First-principles data

* Nb2Si2Ge3C (Fmm2): WC (remark: doubtful: it includes the strain energy of another functional's geometry) heat of formation 0.26 eV per atom
* ScInO3 (C2/m): PBE density 5.284 g cm⁻³, average nearest-neighbor distance 2.070 Å, lattice parameter a 12.11 Å, unit-cell edge length b 3.253 Å, lattice constant c 6.901 Å, conventional unit-cell parameter β 106.0 deg